{"compound": "CsPb(CO₃)F(101̄1) surface", "space_group": "P6̄m2, hexagonal", "system": "terminated by 2 O over C, from the bulk band edges", "method": "r2SCAN", "electron affinity [eV]": 1.60}
{"compound": "La3FeO7", "space_group": "Cmcm", "system": "(001) surface, ending in half a plane of LaFe over 2 O, from the bulk band edges", "method": "r2SCAN", "electron affinity [eV]": 5.52}